| Formula | Method | Remark | k_edge per path for hopping along the step foot (T = 25 °C) [s⁻¹] | k_edge per path for hopping along the step foot (T = 100 °C) [s⁻¹] | k_edge per path for hopping along the step foot (T = 250 °C) [s⁻¹] | k_edge per path for hopping along the step foot (T = 400 °C) [s⁻¹] |
|---|---|---|---|---|---|---|
| isolated Cr adatom at a close-packed step edge of Al(100) | transition-state theory on PBEsol with r²SCAN+rVV10's prefactor | the same calculation in r2SCAN+rVV10 missed its lab check on barriers | 1.9e+06 | 3.6e+07 | 9.9e+08 | 6.3e+09 |
| isolated Au atom adsorbed at the B-type ledge of Os(0001) (triangular microfacet geometry) | transition-state theory on PBEsol with r²SCAN+rVV10's prefactor | the same calculation in r2SCAN+rVV10 missed its lab check on barriers | 2400 | 130000 | 1.3e+07 | 1.6e+08 |
| isolated Pd atom adsorbed at the B-type ledge of Ir(111) (triangular microfacet geometry) | transition-state theory on r²SCAN+rVV10 | this method missed its lab check on barriers | 17 | 2700 | 910000 | 2.3e+07 |
| Ni self-adatom at a close-packed step on Ni(100) | transition-state theory on r²SCAN+rVV10 with RPBE's prefactor | this method missed its lab check on barriers | 9100 | 510000 | 5e+07 | 6.3e+08 |